## Au(111) on X2 oxyorthosilicate-structured Y₂SiO₅(−111)
r²SCAN+rVV10 with HSE06 band edges results
electron Schottky barrier: 3.96 eV

## monoclinic AlGa₃N₄(010) [wurtzite (11-20)]/tetragonal CuAlSe₂(103) stack
r²SCAN+rVV10 results
work of separation (WoS): 1.10 J/m2
shortest interfacial contact distance: 1.86 Å
interface dipole: -1.32 eV

## cubic ZnSe(111)A/rhombohedral RbHoO₂(10-14) stack, fit 2
r²SCAN+rVV10 results
work of separation (WoS): 0.841 J/m2
shortest interfacial contact distance: 1.99 Å
interface dipole: 2.72 eV

## ordered Ta₀.₅Nb₀.₅C (R-3m, No. 166)
r2SCAN results
elastic shear modulus: 224 GPa
modulus of elasticity in tension: 546 GPa

## orthorhombic Y₃Ge₄(001)/hexagonal Si₃N₄(10-10) interface
r²SCAN+rVV10 with HSE06 band edges results
remark: this method failed a lab check: a barrier's change between two metals on one substrate
electron Schottky barrier: 3.55 eV
hole Schottky barrier: 2.24 eV

## Rh(001) on lithium niobate-structured LiNbO₃(11−20)
r²SCAN+rVV10 results
metal–substrate distance: 1.55 Å

## Pb(111) on TiO₂(101) (rutile type)
r²SCAN+rVV10 results
metal–substrate distance: 2.56 Å

## hexagonal Pm(0001)/orthorhombic TiSi(001) stack
r²SCAN+rVV10 results
work of separation (WoS): 2.98 J/m2
shortest interfacial contact distance: 2.92 Å
work function of Pm minus that of TiSi: -0.643 eV

## La3YO6 (R-3)
r2SCAN results
elastic shear modulus: 46 GPa
modulus of elasticity in tension: 122 GPa

## rhombohedral KLuS₂(0001) on a hexagonal WSe₂(0001) substrate
r²SCAN+rVV10 with HSE06 band edges results
hole barrier from KLuS₂ into WSe₂: 0.802 eV
electron barrier from WSe₂ into KLuS₂: 2.67 eV

## cubic YZn(110)/cubic C(110) interface
r²SCAN+rVV10 with HSE06 band edges results
remark: this method failed a lab check: a barrier's change between two metals on one substrate
electron Schottky barrier: 4.39 eV
hole Schottky barrier: 0.919 eV

## hexagonal Zr(0001)/trigonal SnS₂(0001) stack
r²SCAN+rVV10 results
remark: this method failed a lab check: work of separation
work of separation (WoS): 3.44 J/m2